[r2SCAN+DMFT at 600 K, paramagnetic] Mg3 Ni1 O4 [Pm-3m, #221]: max. local √⟨m_z²⟩ (DMFT) = 1.90 μ_B, maximum persistent local magnetic moment along one axis in the paramagnetic state (DMFT) = 1.87 μ_B, DMFT band gap in the paramagnetic phase = 5.4 eV
[r2SCAN+DMFT at 600 K, paramagnetic] Cu2 La1 O4 [C2/c, #15]: max. local √⟨m_z²⟩ (DMFT) = 0.90 μ_B, maximum persistent local magnetic moment along one axis in the paramagnetic state (DMFT) = 0.70 μ_B
[PBEsol+DMFT at 600 K, paramagnetic] Mn1 O6 Ti2 Zn1 [R3, #146]: max. local √⟨m_z²⟩ (DMFT) = 4.81 μ_B, maximum persistent local magnetic moment along one axis in the paramagnetic state (DMFT) = 4.79 μ_B, DMFT band gap in the paramagnetic phase = 2.74 eV
[PBEsol+DMFT at 600 K, paramagnetic] As2 Co7 O12 [Imma, #74]: max. local √⟨m_z²⟩ (DMFT) = 2.90 μ_B, maximum persistent local magnetic moment along one axis in the paramagnetic state (DMFT) = 2.88 μ_B, DMFT band gap in the paramagnetic phase = 2.7 eV